reaction Al(dmap)I2* → AlI2* + dmap* on Al/Cu-terminated η2-CuAl(001) (axes b < c < a), dmap: 1-dimethylamino-2-propoxide; rev-vdW-DF2; transition-state Al–O bond length for the bond being broken 3.29 Å; absolute value of the transition-state imaginary frequency, frozen slab 25 1/cm; q_Bader(ads) at the TS -0.88 e; ZPE correction to E_a,fwd -0.03 eV